DFT results

DFT-r2SCAN predicts that the C_i defect in 3C-SiC in #216 (3C polytype, charge 0, D2d symmetry, local vibrational mode: the highest of 2, mainly a stretch of C-C) (remark: the ground state's spin is unsure) has a proportion of the vibrational mode's kinetic energy localised on the carbon of the defect of 0.50, a proportion of the vibrational mode's kinetic energy localised on one carbon atom 1.38 Å from the defect's carbon of 0.50 and an angular deviation from ⟨100⟩ of the motion of the carbon atom in the defect of 2 °.
DFT-r2SCAN predicts that the Zr_In–N_O center in c-In2O3 (charge 0, C1 symmetry, local vibrational mode: the only one) has a proportion of the vibrational mode's kinetic energy localised on the nitrogen of the defect of 0.72 and an angular deviation from ⟨110⟩ of the motion of the nitrogen atom in the defect of 8 °.
DFT-r2SCAN predicts that the F_i–Cd_Ga center in GaN (charge -1, C1 but nearly Cs symmetry, local vibrational mode: the 3rd highest of 8, mostly of atoms other than the defect's F) (remark: may lie within the host's longitudinal optical band) has a normalized kinetic energy distribution (KED) weight in the mode for a neighboring N atom 2.27 Å away from the defect's F of 0.72 and a proportion of the vibrational mode's kinetic energy localised on the fluorine of the defect of 0.03.
DFT-r2SCAN predicts that the H_i–Zn_Ga center in CuAu-I ordered In0.5Ga0.5As in #115 (In and Ga in alternate (001) planes (the real alloy is mostly random), charge 0, Cs symmetry, local vibrational mode: the 3rd highest of 3, a bend or wag of H across its bond to As) has a proportion of the vibrational mode's kinetic energy localised on the hydrogen of the defect of 0.94, a normalized kinetic energy distribution (KED) weight in the mode for a neighboring As atom 1.52 Å away from the defect's H of 0.03 and an inclination to the c axis of the motion of the hydrogen atom in the defect of 90 °.
DFT-r2SCAN predicts that the Li_Zn defect in ZnO (charge -1, C3v symmetry, local vibrational mode: the 2nd highest of 2, in a phonon gap) has a normalized kinetic energy distribution (KED) weight in the mode for a neighboring O atom 1.98 Å away from the defect's Li of 0.34, a proportion of the vibrational mode's kinetic energy localised on the lithium of the defect of 0.12, a fraction of the mode's kinetic energy on a nearby Zn atom (larger contribution of 2 such atoms) of 0.08, a fraction of the mode's kinetic energy on a nearby Zn atom (smaller contribution of 2 such atoms) of 0.08, a fractional contribution to the mode's kinetic energy from the largest contributor of 3 oxygen atoms 1.97 Å from the defect's lithium of 0.04 and a fractional contribution to the mode's kinetic energy from the 2nd largest contributor of 3 oxygen atoms 1.97 Å from the defect's lithium of 0.04.
DFT-r2SCAN gives the N_i–N_i center in AlN (charge +2, Cs symmetry, local vibrational mode: the 4th highest of 4, mostly of atoms other than the defect's N and N, in a phonon gap) a squared amplitude of the normalized mass-weighted eigenvector on one N atom at a distance of 1.34 Å from the defect N of 0.21, a mode KE fraction on one nearby N of 0.18, a normalized kinetic energy distribution (KED) weight in the mode for a neighboring Al atom 1.82 Å away from the defect's N of 0.05 and a squared amplitude of the normalized mass-weighted eigenvector on one N atom at a distance of 1.37 Å from the defect N of 0.03.
DFT-r2SCAN predicts that the H_i–N_P center in GaP (charge +1, C3v symmetry, local vibrational mode: the highest of 4, mainly a stretch of N-H) has a proportion of the vibrational mode's kinetic energy localised on the hydrogen of the defect of 0.94, a proportion of the vibrational mode's kinetic energy localised on the nitrogen of the defect of 0.06 and an angular deviation from ⟨111⟩ of the motion of the hydrogen atom in the defect of 0 °.
DFT-r2SCAN gives the H_i–W_Hf center in monoclinic HfO2 in #14 (charge 0, C1 symmetry, local vibrational mode: the 2nd highest of 3, a bend or wag of H across its bond to W) a proportion of the vibrational mode's kinetic energy localised on the hydrogen of the defect of 0.96.
DFT-r2SCAN predicts that the V_Te–P_Te center in ZnTe (charge +1, Cs symmetry, local vibrational mode: the 4th highest of 4, mostly of atoms other than the defect's P) has a fraction of the mode's kinetic energy on a Zn atom 2.32 Å from the defect's P atom (larger fraction of 2 such atoms) of 0.20, a kinetic energy fraction of the mode localized on the smaller contributor of the 2 Zn neighbors at 2.32 Å from the defect P of 0.20, a kinetic energy fraction of the mode localized on a Zn neighbor at 2.27 Å from the defect P of 0.20, a kinetic energy fraction of the mode localized on a Zn neighbor at 2.34 Å from the defect P of 0.14 and a mode KE fraction on one nearby Zn of 0.02.
DFT-r2SCAN gives the N_O–Ga_Ge center in rutile GeO2 in #136 (charge +4, C1 symmetry, local vibrational mode: the 2nd highest of 2 found about its light atoms, mainly a stretch of O-N) a proportion of the vibrational mode's kinetic energy localised on the nitrogen of the defect of 0.64, a normalized kinetic energy distribution (KED) weight in the mode for a neighboring O atom 1.28 Å away from the defect's N of 0.27, a normalized kinetic energy distribution (KED) weight in the mode for a neighboring O atom 1.26 Å away from the defect's N of 0.06 and an inclination to the c axis of the motion of the nitrogen atom in the defect of 38 °.
DFT-r2SCAN predicts that Cu on Ga's site next to N on As's site in zinc-blende GaAs in F-43m (charge -2, C3v symmetry, local vibrational mode: the 2nd highest of 2) has a proportion of the vibrational mode's kinetic energy localised on the nitrogen of the defect of 0.93 and an angular deviation from ⟨111⟩ of the motion of the nitrogen atom in the defect of 0 °.
DFT-r2SCAN gives N on O's site next to Y on Zr's site in HfZrO4 in Pc (polar orthorhombic phase, Hf and Zr in alternate (001) planes, charge 0, at a 3-fold site of O, C1 symmetry, local vibrational mode: the only one) (remark: may lie within the host's longitudinal optical band) a proportion of the vibrational mode's kinetic energy localised on the nitrogen of the defect of 0.58 and a normalized kinetic energy distribution (KED) weight in the mode for a neighboring O atom 1.55 Å away from the defect's N of 0.26.